Calculated properties

Formula	Space group	Case	Functional	Remark	Result
amorphous Si2N2O with 1.7 NH2, 3.4 OH and 3.4 NH per nm²	-	etch step (*NH)2(*O)SiF + HF(g) + NH3(g) → (*NH)(*O)SiF2 + *NH2 + NH3(g) (HF breaking the Si-N back bond, with NH3 as the proton's relay), at the Si that starts bonded to F at 1.59, O at 1.64, N at 1.69 and N at 1.71 Å, whose 1.71 Å bond breaks, 1.18 nm² cell	transition-state theory on HSE06-D3(BJ)//r²SCAN+rVV10	r2SCAN+rVV10 missed its lab check on barriers; a higher saddle may lie on the way; a proton is already shared or passed in the adsorbed state; its edge-sharing tetrahedra may be unusually reactive; one patch of a glass that a learned potential made; one site of one small amorphous model; the surface is metastable, as it has a lower form	log10 of the elementary-step rate constant in s⁻¹ from the adsorbed state at T = 25 °C -0.6; log10 of the elementary-step rate constant in s⁻¹ from the adsorbed state at T = 250 °C 4.8; log10 of the elementary-step rate constant in s⁻¹ from the adsorbed state at T = 600 °C 7.6
hydroxylated monoclinic HfO<sub>2</sub>(001) slab carrying 7.6 bridging OH groups per square nanometer	-	band of the bend of OH bonded to two Hf and Mo (mixed with the bend of OH bonded to two Hf; the higher in wavenumber of 2 such; one mode per cell) at the reacting site after the step O-H* + MoO2Cl2 → O-MoO2Cl* + HCl, 1.1 nm² cell	DFT (PBEsol)	such values missed their lab check in r2SCAN+rVV10; the product may have lower forms	harmonic vibrational wavenumber ν̃ 768 1/cm
alpha-germanium	-	(P<sub>Ge</sub>–Vac<sub>Ge</sub>) defect complex, at the measured lattice, charge 0, spin 1/2, about Cs symmetry, nucleus: Ge with 4 Ge at 2.44 to 2.49 Å, 5.86 Å from the atom with the most spin, mean of 2 alike	HSE06 hybrid DFT	probably depends on the cell's size; sensitive to the k-mesh	net spin within the atom's Voronoi cell 0.037 electrons; s contribution to the site's PAW-sphere spin magnetisation 0.003 electrons; net p-electron spin within the atom's projector augmented-wave sphere 0.021 electrons
vacant O site near the boundary between Al<sub>2</sub>SiO<sub>5</sub> and GaN(0001)	-	3.7 Å into the amorphous Al2SiO5 from interface 2, the N face, (000-1), of GaN against Al2SiO5, at a site bonded to 1 Al + 1 Si, Fermi level at the VBM of GaN, against O2 molecules	r2SCAN meta-GGA	one site in one model; not checked against measurements	defect formation energy E<sub>f</sub> for q = +1 3.08 eV
a regular Si-Si bond with added N near the interface of SiO2 on Si0.5Ge0.5(001) strained to Si	-	1.6 Å into the Si0.5Ge0.5 from interface 1	r2SCAN meta-GGA	one site in one model; a metastable level in HSE06; the defect moves or rebonds away from this site; its rebonding leaves an atom further out short of a bond; the same calculation in HSE06 missed its lab check	E<sub>t</sub> − E<sub>v</sub> (+1/0), Si<sub>0.5</sub>Ge<sub>0.5</sub> 0.39 eV
NaCl-type Zn<sub>0.67</sub>Mg<sub>0.33</sub>O with Ca substituting 16.7% of the cations	-	stress-free, one quasi-random Zn24Mg16Ca8O48 cell	r²SCAN+rVV10	-	average effective coordination number of Zn 5.7; mean bond length at Zn sites 2.140 Å; average effective coordination number of Mg 5.9; mean bond length at Mg sites 2.124 Å; average effective coordination number of Ca 5.9; mean bond length at Ca sites 2.268 Å
InGaZnO<sub>4</sub> (IGZO)	P2/m, #10	(Ga<sub>Zn</sub>–O<sub>i</sub>) defect complex, with its cations ordered, net spin 0 μB at charge +1 and 1 μB at charge 0, in a metastable form at charge +1	HSE06 hybrid DFT	a lower electronic state was found; one charge is never the lowest (negative U); the pair isn't bound at some charges; one vibration describes it poorly; from an extrapolated curve; such values missed their lab check	Huang–Rhys S of the final charge state 0 after a vertical transition at the geometry of charge state +1 130
the reaction HCOOH* → HCO* + OH* on Ru(10-15) precovered with 2.4 Me-amd per nm²	-	1.69 nm² cell, Me-amd: N,N'-dimethylacetamidinate	harmonic transition-state theory on optB88-vdW//rev-vdW-DF2	the same calculation in rev-vdW-DF2 missed its lab check on clean surfaces' barriers; any barrier to entering the layer is left out	base-10 logarithm of the reaction probability per incident gas molecule at 300 °C, if not blocked by the layer 0.0
amorphous In-Ga-Zn oxide (In:Ga:Zn = 2:1:1)	-	O atom (of a hydroxyl; neighbours Ga at 1.98 Å (which has 5 O), In at 2.32 Å (5 O), In at 2.34 Å (5 O); H at 0.986 Å; 0.99 Å from the defect) at interstitial H (charge +1; as a hydroxyl; nearest metals Ga at 2.4 Å, In at 2.7 Å, In at 2.8 Å, Ga at 2.9 Å and Zn at 3.0 Å), 1 eV broadening, energy scale calibrated to ZnO's measured peak	r²SCAN with half a core hole	not checked against measurements; a learned potential made the glass	peak absorption cross section at the oxygen K edge (1st peak out of 4) 0.63 Mb; O K-edge XAS peak cross-section (peak 2 of 4) 0.81 Mb; O K-edge XAS peak height (absolute cross section, 3rd of 4 peaks) 1.82 Mb; oxygen K-edge X-ray absorption cross section at peak 4 of 4 0.45 Mb
baddeleyite (zirconium dioxide)	-	(Al<sub>Zr</sub>–N<sub>O</sub>) defect complex, charge +3, spin 1/2, on the O site with 3 Zr at a mean 2.09 Å, about C1 symmetry, nucleus: N with 2 O at 1.30 to 1.35 Å, 1 Al at 1.92 Å and 1 Zr at 2.86 Å, part of the defect and with the most spin	DD-PBE0 on HSE06 geometries	-	¹⁴N isotropic hyperfine coupling constant 37.1 MHz; ¹⁴N anisotropic hyperfine constant b (A∥ = a + 2b) 33.5 MHz; C<sub>Q</sub>(¹⁴N) 4.73 MHz; net spin within the atom's Voronoi cell 0.553 electrons
subsurface S interstitial in Si-terminated C49-TiSi<sub>2</sub>(021)	-	axes a < c < b, 1.2 S atoms/nm², most stable site up to 2.37 Å deep	rev-vdW-DF2	the real surface would probably be partly covered by its own adatoms; a host atom moved far off its site; metastable, as a structure with a displaced host atom lies over 1 eV lower	maximum host-atom displacement 1.23 Å; host-lattice strain energy 3.86 eV
In-Zn-O in the amorphous phase (In:Zn at. ratio 1:2)	-	O atom (bonded to 2 In and 1 Zn; 3.36 Å from the defect) at interstitial H (charge +1; as a hydroxyl; nearest metals Zn at 2.3 Å, Zn at 2.5 Å, In at 2.7 Å, In at 2.7 Å and In at 2.7 Å)	r2SCAN meta-GGA	not checked against measurements; a learned potential made the glass; without the cell's charged background, about 0.2 eV higher per unit of positive charge; with the core hole its sign may differ	initial-state oxygen 1s core-electron binding energy minus its mean value in the film without defects 0.09 eV; defect-induced initial-state shift in the O 1s binding energy of the same atom 0.01 eV
reaction MoH2Cp2* → MoH2(Cp)* + (Cp)* on Mo(110) precovered with 10.3 CO per nm²	-	1.75 nm² cell	rev-vdW-DF2	this method missed its lab check on clean surfaces' barriers; the saddle has no imaginary mode on a rigid slab; any barrier to entering the layer is left out	TS energy vs. gas-phase reactant -1.65 eV
4H-silicon carbide	-	(O<sub>C</sub>–Vac<sub>C</sub>) defect complex, on the hexagonal site of C and the quasi-cubic site of C, net spin 0 μB at charge 0 and 1 μB at charge -1, in a metastable form at charge 0	HISS	such values missed their lab check	reorganization energy in charge state 0, from the optimized geometry of charge state -1 0.43 eV; Huang–Rhys S of the final charge state 0 after a vertical transition at the geometry of charge state -1 7.3; effective vibrational energy ħΩ of the charge 0 state along the 0/-1 configuration coordinate 52 meV; reorganization energy in charge state -1, from the optimized geometry of charge state 0 0.37 eV; Huang–Rhys S of the final charge state -1 after a vertical transition at the geometry of charge state 0 6.7; effective vibrational energy ħΩ of the charge -1 state along the 0/-1 configuration coordinate 48 meV
amorphous In-Ga-Zn oxide (In:Ga:Zn = 1:1:2)	-	In atom (bonded to 6 O at 2.10 to 2.47 Å), defect-free, quenched sample 7	r2SCAN meta-GGA	such values missed their lab check, which had only other elements; a learned potential made the glass	¹¹⁵In quadrupole coupling C_Q (eQV_zz/h) 248 MHz; quadrupolar asymmetry parameter η<sub>Q</sub> 0.36
the aqueous half-reaction [WOF5]⁻ + H⁺ + e⁻ ⇌ [WF5(OH)]⁻	-	-	ωB97M-V/SMD//B3LYP-D4 with 12 explicit outer waters	the method's mean absolute error on like measurements is 0.19 V; a species often fell apart among outer waters	E⁰ vs. standard hydrogen electrode -0.47 V
NiSi (nickel monosilicide)	Pnma, #62	bound I–vacancy pair, with the vacancy on the Ni site,, I next to 5 Ni and 4 Si, one Si atom moved from its own site to a site of Ni	r2SCAN meta-GGA	-	I Bader charge -0.08 e; iodine atomic volume V from Bader partitioning 19.9 Å3
O vacancy–La complex (2 La in place of 2 neighbouring Hf) near the interface between monoclinic HfO<sub>2</sub>(001) and amorphous SiO<sub>2</sub>	-	0.2 Å into the monoclinic HfO2 from interface 1	HISS	one site in one model; the defect moves or rebonds away from this site; the same calculation in HSE06 missed its lab check	(0/-2) charge transition level above the VBM of monoclinic HfO<sub>2</sub> 5.26 eV
SiO<sub>2</sub> on (1-100) GaN	-	Ga atom (bonded to 3 N at 1.85 to 1.88 Å; 2.4 Å from the defect's centre; 3.3 Å into the GaN from the interface) at an N vacancy (charge +3; 4.4 Å into the GaN from the interface) in a stack	HSE06 ΔSCF	atoms' shifts narrowly missed their lab check; one small model of the interface	Ga 2p binding energy shift with respect to the same atom without the defect 2.21 eV
gaseous Si(OH)2(OEt)	-	name: ethoxodihydroxosilicon	G0W0@ωB97X-D3(BJ)//ωB97X-D3(BJ)	not checked against measurements	IE of occupied level 13, numbered from the top with degenerate levels merged 16.1 eV; IE of occupied level 14, numbered from the top with degenerate levels merged 16.9 eV; IE of occupied level 15, numbered from the top with degenerate levels merged 17.8 eV; IE of occupied level 16, numbered from the top with degenerate levels merged 19.1 eV; IE of occupied level 17, numbered from the top with degenerate levels merged 20.8 eV; IE of occupied level 18, numbered from the top with degenerate levels merged 24.2 eV
clean TiN(100)	-	O atom (in C5O5W; bonded to C, and to Ti of the surface; one of 4 alike) of the adsorbed product of the step W(CO)6 → W(CO)5* + CO*, coverage 0.86 per nm²	r²SCAN on r²SCAN+rVV10 geometries	the program warned about the relaxation's electronic state; the product may have lower forms	ground-state partial charge on O from Bader analysis -1.26 e; Bader charge of O with the core hole (hole charge included) -0.79 e; Bader electrons gained by the adsorbate upon core-hole creation (overestimates the charge transfer) 0.66
amorphous InGaZnO_x (In/Ga/Zn molar ratio 1/4/1)	-	Ga atom (bonded to 5 O; 2.49 Å from the defect) at interstitial H (charge -1; as a hydroxyl; nearest metals Ga at 2.4 Å, Ga at 2.5 Å, Ga at 2.6 Å, Ga at 3.0 Å and In at 3.1 Å)	HSE06 on r²SCAN geometries	such values missed their lab check; a learned potential made the glass; metals trap two of the electrons, and in HSE06 such forms are almost never as stable as charge +1	⁷¹Ga NMR quadrupolar coupling parameter C_Q 14.8 MHz
diamond cubic silicon	-	(S<sub>Si</sub>–Se<sub>Si</sub>) defect complex, charge +1, spin 1/2, about C3v symmetry, nucleus: S with 3 Si at 2.29 Å, part of the defect, 2.29 Å from the atom with the most spin	HSE06 hybrid DFT	probably depends on the cell's size; sensitive to the k-mesh	C<sub>Q</sub>(³³S) 30.5 MHz; electric field gradient asymmetry parameter 0.00; net spin within the atom's Voronoi cell 0.021 electrons; s contribution to the site's PAW-sphere spin magnetisation 0.021 electrons; net p-electron spin within the atom's projector augmented-wave sphere -0.007 electrons; d-projected spin magnetization within the atom's PAW sphere 0.002 electrons
clean hexagonal La<sub>2</sub>O<sub>3</sub>(0001)	-	surface O atom (bonded to 4 La; 1.1 Å below the adsorbate-free surface's top heavy atom) beside reacted EtSH (split into C2H5S (on La) and H (on O)), coverage 0.83 per nm²	r²SCAN+rVV10	other products may be lower	shortest O–La bond length 2.36 Å; distance from O to its farthest bonded La neighbor 2.41 Å
Ga-Zn-O in the amorphous phase (Ga:Zn at. ratio 1:5)	-	O atom (bonded to 1 Ga and 3 Zn; 3.45 Å from the defect) at interstitial H (charge -1; as a hydroxyl; nearest metals Ga at 2.2 Å, Ga at 2.5 Å, Zn at 2.6 Å, Zn at 2.6 Å and Zn at 2.9 Å)	r2SCAN meta-GGA	such values missed their lab check; a learned potential made the glass; it may ionize in a larger cell; metals trap two of the electrons, and in HSE06 such forms are almost never as stable as charge +1	electric quadrupole coupling constant C_Q of the O-17 nucleus -2.44 MHz; quadrupolar asymmetry parameter η<sub>Q</sub> 0.48
germanium dangling bond with two Ge neighbors and one O neighbor, near the interface between Ge(001) and Al<sub>2</sub>O<sub>3</sub>	-	0.9 Å into the Ge from interface 1, the upper (001) face of Ge against Al2O3, total charge -1, reaction: Ge-H + H in a bond of the channel → bare Ge + H2	HSE06 + transition-state theory with a kT/h prefactor	one path at one site in one model; not checked against measurements	log10 k<sub>r</sub> (s⁻¹, ZPE-corrected, T = 125 °C) -7.1; log10 k<sub>r</sub> (s⁻¹, ZPE-corrected, T = 400 °C) 1.3
Si dangling bond back-bonded to three Si atoms near the SiO<sub>2</sub>/Si(001) interface	-	0.7 Å into the Si from interface 2, total charge -1, reaction: Si-H + H in a bond of the channel → bare Si + H2	r2SCAN meta-GGA	one path at one site in one model; the bonds that change differ from those named; the same calculation in HSE06 missed its lab check	activation energy of the forward reaction 0.77 eV; E<sub>a</sub>,rev 0.95 eV; energy of reaction (final minus initial state) -0.18 eV
α-quartz SiO<sub>2</sub>(10-10) with 7.6 vicinal silanols per nm²	-	reaction O-H* + InMe3 → O-InMe2* + CH4 (first ligand exchange), 1.31 nm² cell	rev-vdW-DF2//r²SCAN+rVV10	r2SCAN+rVV10 missed its lab check on barriers	transition-state energy relative to the adsorbed state 0.30 eV; transition-state energy relative to the separated reactants -0.30 eV; activation energy of the reverse reaction starting from the adsorbed products 1.81 eV; overall energy barrier including desorption (largest rise from any state to a later one) 0.30 eV
hydroxylated anatase TiO2(001), with 4.7 terminal OH per nm²	-	surface Ti atom (bonded to 5 O, and to N of the adsorbate; 1.5 Å below the adsorbate-free surface's top heavy atom; one of 2 alike) beside intact adsorbed Hf(NMe2)4, coverage 0.78 per nm²	r²SCAN ΔSCF on r²SCAN+rVV10 geometries	its lab check passed, but had no case like this; the real surface's full reconstruction is left out; at best metastable, as a reacted form is lower; less sure, as electrons probably drifted into a level that the hole pulls down; less sure for a transition metal in a compound	ΔBE(Ti 2p3/2) vs. the substrate peak -0.43 eV; final-state relaxation term in BE(Ti 2p3/2) − BE(substrate Ti 2p3/2) -0.19 eV
AlH(iPr-amd) adsorbed on Al/Cu-terminated η2-CuAl(001) (axes b < c < a)	-	iPr-amd: N,N'-diisopropylacetamidinate	r²SCAN+rVV10//rev-vdW-DF2	the same calculation in rev-vdW-DF2 missed its lab check	formation energy ΔE<sub>f</sub> with respect to solid aluminum and gaseous CH<sub>4</sub>, NH<sub>3</sub> and H<sub>2</sub> 5.04 eV
amorphous InGaZnO_x (In/Ga/Zn molar ratio 3/1/1)	-	O atom (bonded to 2 In and 2 Zn; to 1 In and 2 Zn without the defect; 3.33 Å from the defect) at an O vacancy holding one H (charge -1; as H on metal; the missing O was bonded to 2 In and 2 Zn; nearest metals Zn at 1.7 Å, In at 1.9 Å, Zn at 2.2 Å, In at 2.4 Å and Zn at 3.3 Å)	HSE06 on r²SCAN geometries	such values missed their lab check; a learned potential made the glass; it may ionize in a larger cell; metals trap two of the electrons, and in HSE06 such forms are almost never as stable as charge +1	electric quadrupole coupling constant C_Q of the O-17 nucleus 3.94 MHz
NH<sub>3</sub>-mediated Si–Ge bond hydrolysis in Si(GeH<sub>3</sub>)<sub>3</sub>–GeH<sub>3</sub> (SiGe cluster model) in water	-	3 further explicit waters, etchant at 1 mol/L, associative path	ωB97M-V/C-PCM//B3LYP-D4	this method missed its lab check	ΔG(separated reactants → product complex) at 25 °C -2.6 kJ mol⁻¹